Formula; Space group; System; Method; Result
K2PdPb4; I4/mcm; -; r²SCAN+rVV10; heat of formation -0.29 eV/atom
Th2MgC2Cl2; R-3m; -; r²SCAN+rVV10; heat of formation -1.10 eV/atom
Ca7YIr2; Cm; -; PBE; atomic volume 33.4 Å³/atom
Na3Rh8B8; C222; no spin; r²SCAN; atomic volume 14.6 Å³/atom